DFT (r2SCAN) run on CoSi₂ (fluorite, C1), Σ11 (113)[1-10] symmetric tilt GB, Al on Si site, substituted for Si where the boundary is most open, one solute atom per 0.94 nm² of grain boundary (remark: not checked against measurements) finished: E_seg vs. substitutional solute in bulk CoSi₂ (E_seg < 0: segregation favored) = -0.53 eV